Simulation summary

Q: What does PBEsol, from the optical spectrum give for Sc7Al3 [#71] (wavelength: 800, thickness: 10)?
A: The plasma frequency of the conduction electrons is 2.11 eV.

Task: estimate the r2SCAN, from the optical spectrum result for A15 Zr3Sn [Pm-3n].
Answer: plasma frequency of the conduction electrons 3.66 eV

Task: estimate the r2SCAN, from the optical spectrum result for Y4Ni2InSi4 [#12].
Answer: plasma frequency of the conduction electrons 2.49 eV

Task: estimate the r2SCAN, from the optical spectrum result for TaGe [Pnma].
Answer: plasma frequency of the conduction electrons 4.07 eV

Task: estimate the r2SCAN, from the optical spectrum result for YMgO [#64].
Answer: plasma frequency of the conduction electrons 2.35 eV

Task: estimate the r2SCAN+rVV10, from the optical spectrum result for ScHf2N3 [C2/m].
Answer: plasma frequency of the conduction electrons 7.01 eV

Task: estimate the r2SCAN+rVV10, from the optical spectrum result for Sc2Ni [#227].
Answer: plasma frequency of the conduction electrons 1.30 eV

Q: What does r2SCAN+rVV10, from the optical spectrum give for Ni8P3 [R-3c]?
A: The plasma frequency of the conduction electrons is 1.45 eV.

Q: What does r2SCAN, from the optical spectrum give for HfNb3C4 [#221]?
A: The plasma frequency of the conduction electrons is 6.74 eV.

Task: estimate the r2SCAN, from the optical spectrum result for Mn3Pt [P63/mmc].
Answer: plasma frequency of the conduction electrons 3.63 eV

Q: What does r2SCAN+rVV10, from the optical spectrum give for Bi2In2Se5 [P-3m1]?
A: The plasma frequency of the conduction electrons is 1.52 eV.

Q: What does r2SCAN, from the optical spectrum give for Hf3ZrBN3 [#221]?
A: The plasma frequency of the conduction electrons is 5.67 eV.

Task: estimate the r2SCAN+rVV10, from the optical spectrum result for PbHgS [#67].
Answer: plasma frequency of the conduction electrons 3.29 eV

Q: What does r2SCAN, from the optical spectrum give for D019 WIr3?
A: The plasma frequency of the conduction electrons is 5.07 eV.

Q: What does r2SCAN+rVV10, from the optical spectrum give for LiSb4Te7 [#164] (wavelength: 633, thickness: 10)?
A: The plasma frequency of the conduction electrons is 1.69 eV.

Task: estimate the r2SCAN, from the optical spectrum result for Cr2Mn3Ga [#164].
Answer: plasma frequency of the conduction electrons 3.56 eV

Q: What does r2SCAN, from the optical spectrum give for Ta4N5 [#87]?
A: The plasma frequency of the conduction electrons is 5.37 eV.

Task: estimate the r2SCAN, from the optical spectrum result for ordered Hf0.25Ti0.75 [#194].
Answer: plasma frequency of the conduction electrons 3.64 eV

Task: estimate the r2SCAN, from the optical spectrum result for Nb3Cr3N [#227].
Answer: plasma frequency of the conduction electrons 1.89 eV

Task: estimate the r2SCAN, from the optical spectrum result for Nd2ZnSi3 [#44].
Answer: plasma frequency of the conduction electrons 2.74 eV

Q: What does PBEsol, from the optical spectrum give for LaB2C2 [P4/mbm] (wavelength: 633, thickness: 10)?
A: The plasma frequency of the conduction electrons is 4.69 eV.

Q: What does r2SCAN, from the optical spectrum give for Co3Ni [#194]?
A: The plasma frequency of the conduction electrons is 6.41 eV.

Task: estimate the r2SCAN+rVV10, from the optical spectrum result for Ni2MnTe3 [#11].
Answer: plasma frequency of the conduction electrons 2.74 eV

Task: estimate the r2SCAN, from the optical spectrum result for Sc3SbSe2 [#15].
Answer: plasma frequency of the conduction electrons 3.93 eV